Calculated properties

With PET-OMat-S (machine-learned potential), we obtain for Ba2In6Sn [P-3m1] a bulk modulus B0 of 32 GPa. Calculations on CdCuSi2P4 [I-4] with PBEsol yield a bulk modulus B0 of 91 GPa.